Relaxed structures from a DFT study of the C vacancy at the C core of the 90° Shockley partial in SiC (F-43m)

They can include metastable forms and reference structures, such as a clean host or a free molecule. Learned potentials proposed many of the starting structures, and made any amorphous part.

The defect in the dipole's cell (C287Si288, charge -2), relaxed in r2SCAN:
575
Lattice="15.0888 -15.1411 0.0158 16.9147 15.1411 -0.0209 0 0 12.3218" pbc="T T T"
C 15.707 -12.927 0.027
Si 17.456 -12.285 0.022
C 12.052 -10.417 0.026
C 17.392 -10.4 0.012
Si 13.832 -9.777 0.02
C 8.444 -7.888 0.026
C 13.819 -7.885 0.011
Si 15.604 -7.252 0.006
Si 10.24 -7.243 0.012
Si 6.604 -4.699 0.018
C 27.804 -2.876 0.041
C 6.527 -2.805 0.013
Si 2.871 -2.197 0.023
Si 24.415 -2.236 0.01
C 2.612 -0.309 0.045
C 29.294 -0.329 0.03
Si 0.805 0.322 0.025
Si 6.054 0.36 0.022
C 27.26 2.171 0.038
Si 29.037 2.829 0.019
C 18.161 4.735 -0.006
C 23.561 4.661 0.034
C 12.869 4.769 -0.004
Si 19.957 5.349 0.001
Si 25.354 5.324 0.019
Si 14.634 5.38 -0.006
C 14.634 7.262 0
C 19.971 7.251 0.004
Si 11.096 7.867 0.006
Si 16.401 7.89 -0.001
Si 21.761 7.881 0.012
C 11.064 9.738 0.025
C 16.359 9.779 0.002
C 21.733 9.786 0.004
Si 12.806 10.385 0.014
Si 18.125 10.409 0.001
C 18.025 12.299 0
Si 14.44 12.924 0.012
Si 27.449 0.277 0.056
Si 10.923 0.495 0.134
Si 23.554 2.724 0.063
Si 8.824 0.502 1.164
C 20.031 -10.367 1.53
C 16.489 -7.884 1.545
C 21.774 -7.878 1.526
Si 23.542 -7.281 1.534
Si 18.258 -7.247 1.538
C 12.967 -5.351 1.548
C 18.29 -5.369 1.533
C 23.529 -5.429 1.532
Si 20.063 -4.752 1.529
Si 9.37 -4.663 1.514
Si 14.773 -4.725 1.541
C 20.162 -2.87 1.518
C 14.886 -2.836 1.54
C 9.411 -2.736 1.451
Si 21.943 -2.281 1.52
Si 11.344 -2.151 1.522
Si 16.704 -2.201 1.528
C 22.357 -0.41 1.451
C 16.962 -0.316 1.513
Si 18.796 0.31 1.479
C 3.261 2.228 1.543
C 13.656 2.224 1.532
C 18.978 2.2 1.515
C 8.454 2.318 1.464
Si 20.809 2.795 1.519
Si 4.984 2.904 1.52
Si 10.207 2.948 1.519
Si 15.436 2.851 1.53
C 15.501 4.742 1.533
C 20.857 4.703 1.537
C 10.222 4.799 1.529
Si 6.698 5.405 1.502
Si 11.991 5.389 1.533
Si 17.281 5.368 1.533
C 11.984 7.257 1.541
C 17.292 7.262 1.538
Si 13.745 7.883 1.539
Si 19.074 7.889 1.541
C 13.704 9.763 1.545
C 19.04 9.788 1.542
Si 15.456 10.403 1.542
Si 20.822 10.427 1.542
C 15.359 12.289 1.541
Si 17.101 12.933 1.539
C 16.883 14.824 1.539
C 13.052 -12.929 1.574
Si 14.813 -12.292 1.568
C 14.738 -10.404 1.559
Si 11.137 -9.795 1.567
Si 16.505 -9.768 1.552
C 11.132 -7.883 1.556
Si 7.548 -7.236 1.566
Si 12.93 -7.248 1.553
C 7.551 -5.301 1.554
Si 25.257 -4.768 1.57
C 25.192 -2.868 1.617
C 3.824 -2.814 1.565
Si 26.907 -2.226 1.59
Si 5.612 -2.147 1.576
C 26.574 -0.379 1.598
C 5.337 -0.258 1.619
C 11.767 -0.296 1.585
Si 3.481 0.342 1.575
Si 13.514 0.329 1.552
Si 30.167 0.319 1.551
C 24.453 2.067 1.63
Si 26.301 2.746 1.583
C 26.256 4.675 1.559
Si 22.664 5.315 1.568
C 22.672 7.243 1.553
Si 24.242 0.164 1.897
C 9.1 -0.277 2.893
Si 8.606 -2.107 3.024
C 19.61 -0.336 3.022
Si 21.435 0.258 2.967
Si 7.583 2.947 3.012
C 7.581 4.803 3.036
C 15.715 -12.925 3.107
Si 17.465 -12.285 3.103
C 12.06 -10.409 3.107
C 17.395 -10.402 3.092
Si 13.839 -9.772 3.099
Si 19.149 -9.758 3.081
C 8.445 -7.885 3.106
C 13.825 -7.883 3.091
C 19.13 -7.887 3.077
Si 20.892 -7.27 3.07
Si 10.239 -7.228 3.092
Si 15.607 -7.25 3.085
C 15.646 -5.364 3.08
C 20.9 -5.415 3.071
C 10.259 -5.303 3.076
Si 22.663 -4.841 3.075
Si 12.083 -4.702 3.087
Si 17.431 -4.728 3.072
Si 6.655 -4.64 3.1
C 22.679 -3.018 3.07
C 27.828 -2.88 3.102
C 12.168 -2.805 3.093
C 17.545 -2.845 3.065
C 6.645 -2.672 3.098
Si 2.866 -2.199 3.1
Si 14.033 -2.189 3.081
Si 19.338 -2.22 3.054
C 2.623 -0.307 3.1
C 14.313 -0.308 3.1
C 29.332 -0.323 3.081
Si 0.822 0.324 3.092
Si 10.878 0.349 3.086
Si 16.121 0.323 3.069
Si 27.489 0.295 3.072
C 21.691 2.148 3.073
C 11.022 2.242 3.054
C 16.297 2.215 3.065
C 27.271 2.189 3.112
C 5.825 2.351 3.072
Si 18.098 2.84 3.057
Si 29.047 2.838 3.094
Si 12.799 2.857 3.067
C 12.85 4.743 3.071
C 18.167 4.737 3.069
C 23.565 4.657 3.121
Si 25.359 5.328 3.099
Si 9.345 5.405 3.062
Si 14.623 5.367 3.072
Si 19.964 5.354 3.075
C 9.335 7.262 3.065
C 14.628 7.252 3.076
C 19.98 7.263 3.08
Si 11.097 7.875 3.075
Si 16.397 7.885 3.078
Si 21.775 7.898 3.087
C 11.068 9.746 3.084
C 16.356 9.775 3.08
C 21.764 9.825 3.082
Si 12.814 10.384 3.083
Si 18.122 10.406 3.08
C 18.022 12.297 3.078
Si 14.458 12.928 3.077
Si 24.351 -2.331 3.249
Si 6.017 0.499 3.222
Si 23.558 2.72 3.172
C 23.893 -0.521 3.767
Si 8.113 0.508 4.251
C 22.342 -0.497 4.389
C 8.442 2.32 4.547
Si 14.814 -12.294 4.65
C 14.738 -10.406 4.641
C 20.03 -10.364 4.63
Si 11.152 -9.774 4.646
Si 16.505 -9.769 4.633
C 11.14 -7.871 4.633
C 16.487 -7.886 4.626
C 21.776 -7.88 4.611
Si 23.544 -7.281 4.624
Si 7.547 -7.234 4.645
Si 12.935 -7.243 4.629
Si 18.256 -7.25 4.618
C 12.971 -5.351 4.622
C 18.285 -5.374 4.614
C 23.541 -5.427 4.626
C 7.551 -5.303 4.64
Si 20.056 -4.761 4.608
Si 9.367 -4.664 4.627
Si 14.775 -4.726 4.619
C 20.139 -2.889 4.602
C 3.806 -2.833 4.634
C 14.89 -2.841 4.614
C 9.405 -2.735 4.622
Si 21.908 -2.323 4.589
Si 26.966 -2.261 4.646
Si 11.302 -2.153 4.649
Si 16.703 -2.2 4.602
Si 5.577 -2.148 4.636
C 26.777 -0.371 4.617
C 16.961 -0.316 4.598
Si 13.452 0.341 4.635
Si 18.769 0.315 4.569
Si 30.181 0.316 4.623
C 3.254 2.228 4.633
C 13.645 2.226 4.61
C 18.965 2.206 4.597
Si 15.433 2.848 4.605
Si 20.79 2.814 4.599
Si 4.98 2.909 4.624
Si 10.201 2.902 4.591
C 15.498 4.74 4.611
C 20.85 4.716 4.616
C 26.284 4.717 4.641
C 10.217 4.77 4.598
Si 22.656 5.328 4.642
Si 6.699 5.401 4.588
Si 11.985 5.378 4.61
Si 17.281 5.365 4.611
C 11.981 7.251 4.614
C 17.291 7.259 4.617
C 22.67 7.251 4.631
Si 13.744 7.876 4.616
Si 19.072 7.884 4.62
C 13.707 9.753 4.618
C 19.036 9.78 4.62
Si 15.457 10.399 4.62
Si 20.816 10.418 4.621
C 15.365 12.289 4.619
Si 17.109 12.932 4.62
C 16.906 14.825 4.618
C 13.049 -12.932 4.657
Si 25.295 -4.818 4.661
C 25.284 -2.97 4.711
C 5.163 -0.284 4.689
C 11.586 -0.267 4.688
Si 3.419 0.334 4.66
C 24.574 2.135 4.745
Si 26.351 2.817 4.665
Si 25.027 0.258 4.98
C 7.826 -0.284 5.964
Si 21.505 0.263 6.013
C 17.535 -2.844 6.146
Si 19.329 -2.216 6.129
Si 8.325 -2.139 6.097
C 19.636 -0.336 6.076
Si 16.109 0.325 6.132
Si 27.576 0.266 6.148
C 16.289 2.215 6.145
C 21.695 2.16 6.12
C 5.875 2.255 6.149
C 11.077 2.344 6.147
Si 18.091 2.841 6.139
Si 7.592 2.931 6.101
Si 12.832 2.899 6.15
C 7.58 4.787 6.122
Si 9.346 5.385 6.138
C 9.338 7.239 6.143
C 15.711 -12.927 6.193
Si 17.459 -12.284 6.185
C 12.055 -10.414 6.188
C 17.394 -10.398 6.174
Si 13.836 -9.775 6.182
Si 19.147 -9.742 6.163
C 8.443 -7.882 6.187
C 13.821 -7.883 6.172
C 19.133 -7.87 6.159
Si 15.605 -7.251 6.166
Si 20.901 -7.254 6.152
Si 10.24 -7.239 6.173
C 15.641 -5.365 6.161
C 20.922 -5.382 6.152
C 10.271 -5.329 6.156
Si 22.693 -4.787 6.163
Si 6.603 -4.698 6.179
Si 12.092 -4.713 6.162
Si 17.425 -4.73 6.153
C 22.752 -2.904 6.158
C 27.844 -2.915 6.18
C 6.526 -2.805 6.174
C 12.198 -2.824 6.157
Si 2.874 -2.198 6.186
Si 14.038 -2.197 6.154
C 2.618 -0.31 6.212
C 14.306 -0.312 6.152
C 29.37 -0.337 6.172
Si 0.815 0.322 6.196
Si 6.053 0.359 6.184
C 27.272 2.16 6.202
Si 23.545 2.757 6.218
Si 29.046 2.834 6.184
C 18.161 4.735 6.152
C 23.554 4.681 6.19
C 12.868 4.77 6.152
Si 25.353 5.334 6.179
Si 14.634 5.38 6.153
Si 19.957 5.35 6.157
C 14.633 7.261 6.158
C 19.97 7.252 6.163
Si 11.102 7.852 6.162
Si 16.4 7.888 6.159
Si 21.761 7.881 6.17
C 11.079 9.712 6.184
C 16.359 9.777 6.162
C 21.733 9.786 6.164
Si 12.823 10.357 6.163
Si 18.126 10.408 6.162
C 18.027 12.298 6.163
Si 14.469 12.91 6.165
Si 24.52 -2.325 6.3
Si 10.924 0.494 6.294
C 25.063 -0.509 6.765
Si 8.825 0.5 7.325
C 26.578 -0.499 7.53
C 9.411 -2.736 7.612
C 22.149 -0.383 7.601
Si 18.76 0.312 7.636
C 8.454 2.315 7.625
C 13.049 -12.937 7.74
Si 14.811 -12.295 7.733
C 14.735 -10.408 7.721
C 20.029 -10.37 7.691
Si 11.127 -9.804 7.727
Si 16.502 -9.77 7.714
C 11.127 -7.889 7.716
C 16.486 -7.887 7.706
C 21.771 -7.887 7.688
Si 12.926 -7.253 7.714
Si 23.542 -7.3 7.695
Si 7.546 -7.235 7.728
Si 18.254 -7.249 7.699
C 23.536 -5.455 7.697
C 12.963 -5.355 7.708
C 18.283 -5.371 7.693
C 7.55 -5.301 7.716
Si 20.054 -4.753 7.689
Si 9.369 -4.664 7.676
Si 14.768 -4.728 7.701
C 20.137 -2.871 7.675
C 3.823 -2.816 7.729
C 14.878 -2.838 7.699
Si 21.906 -2.273 7.677
Si 26.957 -2.333 7.725
Si 11.345 -2.151 7.684
Si 16.691 -2.203 7.685
Si 5.611 -2.148 7.738
C 11.769 -0.296 7.746
C 16.942 -0.317 7.671
Si 3.481 0.341 7.742
Si 13.517 0.329 7.712
Si 30.163 0.312 7.72
C 3.261 2.226 7.707
C 13.657 2.224 7.692
C 18.967 2.201 7.674
Si 26.261 2.724 7.736
Si 20.795 2.803 7.678
Si 4.984 2.902 7.683
Si 10.207 2.944 7.68
Si 15.438 2.85 7.691
C 15.5 4.742 7.694
C 20.851 4.708 7.698
C 26.242 4.662 7.716
C 10.222 4.794 7.689
Si 22.656 5.321 7.731
Si 6.696 5.399 7.663
Si 11.993 5.381 7.694
Si 17.282 5.366 7.695
C 11.987 7.244 7.703
C 22.67 7.247 7.716
C 17.291 7.261 7.701
Si 13.746 7.875 7.702
Si 19.074 7.887 7.703
C 13.708 9.753 7.71
C 19.039 9.786 7.705
Si 15.458 10.396 7.706
Si 20.822 10.426 7.705
C 15.364 12.283 7.707
Si 17.104 12.93 7.705
C 16.881 14.821 7.711
Si 25.285 -4.852 7.758
C 25.261 -3.015 7.832
C 5.336 -0.259 7.783
C 24.377 2.102 7.807
Si 23.893 0.229 7.973
C 9.101 -0.278 9.055
Si 21.325 0.264 9.137
Si 19.146 -9.762 9.242
C 19.124 -7.893 9.238
Si 15.6 -7.256 9.246
Si 20.886 -7.278 9.229
C 15.638 -5.369 9.24
C 20.89 -5.424 9.227
C 10.257 -5.307 9.237
Si 22.653 -4.858 9.224
Si 12.08 -4.706 9.249
Si 17.421 -4.733 9.232
C 22.656 -3.038 9.204
C 17.525 -2.85 9.224
Si 14.031 -2.191 9.245
Si 19.308 -2.224 9.212
Si 8.607 -2.108 9.185
C 19.542 -0.337 9.193
C 29.249 -0.338 9.222
Si 10.88 0.348 9.248
Si 16.12 0.32 9.238
Si 27.36 0.256 9.198
C 21.654 2.149 9.239
C 11.022 2.24 9.216
C 16.296 2.213 9.229
C 5.825 2.348 9.233
Si 18.096 2.837 9.224
Si 29.021 2.814 9.249
Si 7.583 2.943 9.174
Si 12.8 2.855 9.229
C 12.85 4.74 9.235
C 18.166 4.735 9.233
C 7.58 4.798 9.197
Si 9.344 5.395 9.225
Si 14.623 5.366 9.236
Si 19.963 5.352 9.241
C 9.335 7.248 9.229
C 14.627 7.252 9.243
C 19.98 7.261 9.243
Si 11.103 7.845 9.249
Si 16.396 7.884 9.242
C 16.354 9.774 9.247
C 21.763 9.824 9.245
Si 18.121 10.405 9.245
C 18.019 12.296 9.245
Si 14.45 12.918 9.241
C 15.711 -12.928 9.271
Si 17.462 -12.288 9.265
C 12.043 -10.429 9.265
C 17.392 -10.406 9.253
Si 13.827 -9.784 9.259
C 8.441 -7.892 9.267
C 13.817 -7.892 9.252
Si 10.235 -7.234 9.253
Si 6.655 -4.641 9.262
C 27.833 -2.899 9.278
C 12.167 -2.807 9.254
C 6.645 -2.673 9.26
Si 24.337 -2.371 9.346
Si 2.863 -2.201 9.265
C 2.616 -0.309 9.267
C 14.312 -0.31 9.265
Si 0.81 0.322 9.262
C 27.229 2.151 9.258
Si 23.52 2.734 9.339
C 23.547 4.664 9.295
Si 25.348 5.317 9.261
Si 21.774 7.897 9.252
C 11.082 9.696 9.27
Si 12.816 10.361 9.256
Si 6.018 0.497 9.384
C 23.817 -0.544 9.736
Si 8.114 0.507 10.412
C 22.306 -0.523 10.493
C 20.115 -2.899 10.749
Si 21.876 -2.342 10.718
C 8.443 2.319 10.709
Si 6.697 5.397 10.748
C 13.029 -12.94 10.812
Si 14.801 -12.302 10.808
C 14.729 -10.413 10.8
C 20.028 -10.367 10.79
Si 11.139 -9.792 10.806
Si 16.498 -9.775 10.793
C 11.134 -7.883 10.793
C 16.481 -7.891 10.786
C 21.772 -7.885 10.77
Si 12.929 -7.251 10.79
Si 18.249 -7.255 10.778
Si 23.54 -7.288 10.781
Si 7.546 -7.238 10.807
C 12.968 -5.357 10.784
C 18.275 -5.38 10.773
C 23.531 -5.437 10.778
C 7.551 -5.306 10.801
Si 20.044 -4.77 10.763
Si 25.28 -4.825 10.815
Si 9.367 -4.666 10.788
Si 14.772 -4.73 10.782
C 25.252 -2.976 10.835
C 3.806 -2.834 10.796
C 14.888 -2.844 10.778
C 9.405 -2.737 10.783
Si 26.934 -2.271 10.81
Si 11.302 -2.154 10.812
Si 16.701 -2.204 10.771
Si 5.577 -2.149 10.797
C 26.67 -0.39 10.809
C 16.96 -0.319 10.775
Si 3.418 0.333 10.821
Si 13.453 0.34 10.8
Si 18.766 0.311 10.756
Si 30.11 0.309 10.786
C 3.254 2.227 10.794
C 13.646 2.225 10.774
C 18.962 2.203 10.769
Si 15.434 2.846 10.769
Si 20.784 2.808 10.775
Si 26.316 2.771 10.825
Si 4.98 2.907 10.785
Si 10.201 2.9 10.754
C 15.498 4.739 10.775
C 20.848 4.712 10.786
C 26.267 4.687 10.799
C 10.217 4.768 10.762
Si 22.653 5.327 10.814
Si 11.986 5.374 10.778
Si 17.281 5.364 10.775
C 11.983 7.243 10.789
C 22.668 7.249 10.797
C 17.291 7.258 10.78
Si 13.743 7.877 10.786
Si 19.072 7.883 10.783
C 13.702 9.758 10.796
C 19.036 9.779 10.782
Si 15.452 10.403 10.787
Si 20.816 10.417 10.783
C 15.351 12.293 10.789
Si 17.096 12.933 10.785
C 16.864 14.825 10.778
C 5.163 -0.284 10.851
C 11.586 -0.268 10.851
C 24.533 2.07 10.908
Si 24.849 0.104 11.067
C 7.827 -0.284 12.125
Si 21.594 0.239 12.19
Si 19.144 -9.744 12.323
C 19.13 -7.874 12.318
Si 20.896 -7.258 12.31
C 15.642 -5.366 12.323
C 20.911 -5.391 12.307
C 10.272 -5.331 12.317
Si 22.677 -4.795 12.309
Si 12.092 -4.714 12.324
Si 17.427 -4.732 12.316
C 22.704 -2.927 12.284
C 12.199 -2.825 12.32
C 17.543 -2.846 12.31
Si 14.039 -2.198 12.318
Si 19.343 -2.222 12.295
Si 8.326 -2.14 12.258
C 14.308 -0.313 12.318
C 19.687 -0.344 12.253
Si 16.111 0.324 12.304
C 21.711 2.142 12.29
C 16.29 2.215 12.31
C 5.876 2.256 12.309
C 11.077 2.345 12.309
Si 18.091 2.84 12.307
Si 7.592 2.933 12.262
Si 12.832 2.899 12.313
C 7.58 4.79 12.283
Si 9.345 5.39 12.3
C 9.336 7.247 12.305
